Simulation summary

Q: What does r²SCAN give for the F–vacancy complex in Pd (#225) (remark: not checked against measurements; run without spin, though r2SCAN would give the crystal moments)?
A: The log10 of the vacancies per host atom needed to trap half of the F (100 °C) is -33.1, the log10 of the vacancies per host atom needed to trap half of the F (400 °C) is -19.3 and the log10 of the vacancies per host atom needed to trap half of the F (800 °C) is -12.9.

Q: What does RPBE on rescaled r2SCAN geometries give for F bound to the Mo vacancy in MoSi2 (#139) (remark: not checked against measurements)?
A: The log10 of the vacancies per host atom needed to trap half of the F (100 °C) is -56.1, the log10 of the vacancies per host atom needed to trap half of the F (400 °C) is -31.1 and the log10 of the vacancies per host atom needed to trap half of the F (800 °C) is -19.6.